r2SCAN on r2SCAN+rVV10 geometries gives a free-standing (101) film of 8 cation layers cut from polar orthorhombic (Pca21) Hf0.5Zr0.5O2 (polar axis c, Hf and Zr in alternate planes, with 2 × (OH⁻ added on the positive face and H⁺ added on the negative face) per 37 Å² cell) (remark: not checked against measurements; includes the effect of the field from its faces' net charge; it may have no barrier to the lower form; only metastable) a surface excess energy per unit area relative to the parent crystal and gaseous H$_{2}$O at 0 K, averaged over both sides of 1.156 J/m2, a relative energy ΔE taking the bulk m-phase (P21/c) and isolated H$_{2}$O at 0 K as zero of 386.5 meV per cation and a ΔE per surface charge pair added by H$_{2}$O uptake, vs. the bare slab (negative if favorable) of -1.827 eV.
r2SCAN+rVV10 gives a t-ZrO$_{2}$ (001) slab in vacuum (P42/nmc, 2 cation layers) (Miller indices referred to a 3.6 × 3.6 × 5.2 Å cell, 2 H$_{2}$O adsorbed per 26 Å² surface cell on each side) (remark: not checked against measurements; the film left that phase as it relaxed, and what it became depends on the search) a surface excess energy per unit area relative to the parent crystal and gaseous H$_{2}$O at 0 K, averaged over both sides of -0.190 J/m2 and a relative energy ΔE taking the bulk m-phase (P21/c) and isolated H$_{2}$O at 0 K as zero of -92.0 meV per cation.
one-shot HSE06 on r2SCAN+rVV10 orbitals and geometries predicts that a free-standing (111) film of 8 cation layers cut from polar orthorhombic (Pca21) HfO2 (polar axis c, with 4 H2O taken up on each face per 45 Å² cell) (remark: not checked against measurements; includes the effect of the field from its faces' net charge) has a surface excess energy per unit area relative to the parent crystal and gaseous H$_{2}$O at 0 K, averaged over both sides of 0.010 J/m2 and a relative energy ΔE taking the bulk m-phase (P21/c) and isolated H$_{2}$O at 0 K as zero of 73.7 meV per cation.